Computed values

the splitting of a free CH2CN molecule into neutral CH2C and N fragments (parent molecule: cyanomethyl radical) was studied in PBE0-D3(BJ)//ωB97X-D3(BJ) (remark: not checked against measurements), where its BDE at 0 K equals 6.70 eV.
The reaction HfCp(NMe2)3 → Hf(C5H5)(NMe2)2* + NMe2* (HfCp(NMe2)3 = (cyclopentadienyl)tris(dimethylamido)hafnium) at a full inhibitor layer of isopropanol (bound by iPrOH → C3H7O* + ½ H2; 4.0 per nm²) on bare W(110) surface (1.48 nm² cell, gas at 10 Pa) was studied in transition-state theory on r²SCAN+rVV10 (remark: not checked against measurements; with estimated vibrations), where its log10 of the prefactor of the reaction from the adsorbed state in s⁻¹ at 250 °C equals 8.2 and its log10[k(250 °C)/s⁻¹] for the adsorbed precursor state reacting equals -20.7.
Within rev-vdW-DF2, H2* on H-precovered Rh(211), 15.0 H nm⁻² (1.07 nm² cell) (remark: this method missed its lab check on clean surfaces; a pose with a barely broken bond is lower; an adsorbed state may be short-lived; only a state on top of the layer, and a chemisorbed one may have been missed; it may split as it lands) is found to have an adsorption energy E_ads (negative = bound) of -0.06 eV.
the gas-phase ion-pair formation e⁻ + InMe(nBu) → In(nBu)⁺ + CH3⁻ + e⁻ was studied in B2GP-PLYP-D3(BJ)//ωB97X-D3(BJ) (remark: not checked against measurements), where its thermochemical onset at 0 K equals 7.87 eV.
Sodium in an interstitial position in HfO4Si [#141] (with the pure elements as reservoirs) was studied in r²SCAN with HSE06 band edges (remark: a lower state may be missing; not checked against measurements), where its E_form (E_F at midgap) equals 1.48 eV and its defect charge state q (E_F at midgap) equals 1 e.
Within CCSD(T)//PBE0-D3(BJ), the gas-phase reaction Ir(MeCp)(C2H4)2 + H2 → IrH(C2H4)2 + MeCpH (remark: not checked against measurements) is found to have a molar enthalpy of reaction, Δ_rH_m, at 298 K of 199.5 kJ mol⁻¹.
Within scalar-relativistic ωB97M-V, the isolated neutral N–Sc diatomic system (lowest electronic state found, classical scattering by the repulsive part of the potential, by centre-of-mass energy) (remark: not checked against measurements) is found to have a transport cross section at 100 eV of 1.97 Å².
The reaction SiH2Cl2(g) → SiH2Cl* + Cl* (dissociative adsorption; SiH2Cl goes to the Sn atom and Cl to the Si atom) at the two atoms of one dimer (bare Si and bare Sn) on otherwise H-saturated Si(001)(2×1) (2.36 nm² cell) was studied in transition-state theory on r²SCAN+rVV10 (remark: this method missed its lab check on barriers; a barrierless path may exist), where its log10(rate/s⁻¹) per free site from the gas at 1 Torr, 400 °C equals 1.2, its log10(rate/s⁻¹) per free site from the gas at 1 Torr, 600 °C equals 1.3, its log10(rate/s⁻¹) per free site from the gas at 1 Torr, 800 °C equals 1.4, its log10(rate/s⁻¹) per free site from the gas at 1 Torr, 1000 °C equals 1.5, its lg(k/s⁻¹), adsorbed state → TS, at 400 °C equals 9.3 and its lg(k/s⁻¹), adsorbed state → TS, at 600 °C equals 9.9.
w-GaN with 25% Sc on the cation sublattice, ordered as complete columns parallel to c (stress-free, Ga36Sc12N48 cell) was studied in LDA (remark: the same calculation in r2SCAN+rVV10 missed its lab check), where its in-plane optical dielectric constant (perpendicular to c) equals 6.06 and its high-frequency dielectric constant parallel to the c axis equals 6.16.
Tetrakis(dimethylamido)hafnium adsorbed on a full inhibitor layer of butanoic acid (bound by nPrCOOH + NH2* → C4H7O2* + NH3; 4.3 per nm²), less one molecule per cell, on amorphous Si3N4 with 4.3 NH2 and 4.3 NH per nm² (1.16 nm² cell) was studied in r²SCAN+rVV10 (remark: one patch of a glass that a learned potential made; the slab has a lower form), where its smallest separation between an Hf atom of the molecule and an H atom of an inhibitor equals 3.27 Å, its vertical position of the precursor's Hf atom relative to the topmost non-hydrogen atom of the unperturbed layer, positive above equals 2.1 Å and its total Bader charge of the adsorbed molecule equals 0.03 e.
An O atom (bonded to 3 Ga; 3.79 Å from the defect) at an O vacancy holding one H (charge +1; as H on metal; the missing O was bonded to 3 Ga; nearest metals Ga at 1.8 Å, Ga at 2.0 Å, Ga at 2.0 Å, Zn at 3.2 Å and Ga at 3.4 Å) in amorphous Ga-Zn oxide (Ga:Zn = 5:1) was studied in r²SCAN (remark: such values missed their lab check; a learned potential made the glass; includes a lasting rearrangement of the glass), where its ¹⁷O C_Q equals 6.37 MHz and its electric field gradient asymmetry parameter equals 0.29.
Ni(CH3CH(CH3)NCHCHNC(CH3)CH3)* → Ni* + CH3CH(CH3)NCHCHNC(CH3)CH3* on Ni/Si-terminated NiSi(111) was studied in harmonic transition-state theory on optB88-vdW//rev-vdW-DF2 (remark: the same calculation in rev-vdW-DF2 missed its lab check on barriers; the saddle has no imaginary mode on a rigid slab; the barrier may be far too high, as the path may not begin at the reactant's lowest pose), where its log10 of the forward rate constant in s⁻¹ at 200 °C equals 6.3, its log10 of the forward rate constant in s⁻¹ at 300 °C equals 7.4 and its log10 of the forward rate constant in s⁻¹ at 400 °C equals 8.2.
Within RPBE ΔSCF on r²SCAN+rVV10 geometries, an O atom (bonded to C, and to Ti of the surface) of intact adsorbed CO on clean C54-TiSi2(001) slab (coverage 0.64 per nm²) (remark: not checked against measurements; the thin slab distorts; the surface is metastable, as it has a lower form) is found to have an O 1s binding energy shift relative to O bonded to C in gas-phase CO (work function of the adsorbate-free surface added) of -8.27 eV.
Within HSE06, V_O with added H near the a-HfO2/a-InGaZnO4 interface (1.0 Å into the amorphous InGaZnO4 from interface 1) (remark: one site in one model) is found to have a net spin moment of the cell at charge 0 of 1 μ_B, a shortest bond length of the H atom, to In, charge state 0 of 1.879 Å, an IAO atomic charge of H for the defect in charge state 0 of -0.27 e and a largest local magnetic moment by Hirshfeld analysis, on In, charge state 0 of 0.37 μ_B.
The removal of one surface atom as MgF2(g) on initially clean MgO(100) with 17.0 adsorbed HF molecules per nm² (1.41 nm² cell) was studied in HSE06//r²SCAN+rVV10 (remark: not checked against measurements; a rebuilt layer, which a real surface needn't reach; an upper bound), where its E_removal (easiest site found, any ligands from the surface) equals 3.39 eV.
An O atom (bonded to 1 In, 1 Ga and 1 Zn; 2.89 Å from the defect) at an O vacancy holding one H (charge -1; as H on metal; the missing O was bonded to 4 In; nearest metals In at 1.9 Å, In at 2.4 Å, In at 2.7 Å, In at 2.9 Å and In at 3.5 Å) in amorphous 2:1:1 indium-gallium-zinc oxide was studied in r²SCAN (remark: such values missed their lab check; a learned potential made the glass; it may ionize in a larger cell; metals trap two of the electrons, and in HSE06 such forms are almost never as stable as charge +1), where its ¹⁷O C_Q equals 2.45 MHz and its electric field gradient asymmetry parameter equals 0.45.